First-principles data

triclinic Al17O21N3 [P1, No. 1], O(N) center, site 1a at 0.86 0.09 0.84, in the growth that favours it most by r2SCAN with HSE06 band edges (remark: further charges may be stable) -> formation energy with Fermi level in mid gap -1.16 eV
orthorhombic barium titanium oxide BaTiO3 [C2221, No. 20], La(Ba) center, site 4b at 0 0.0 0.25, in the growth that favours it most by r2SCAN with HSE06 band edges (remark: further charges may be stable) -> formation energy with Fermi level in mid gap -1.07 eV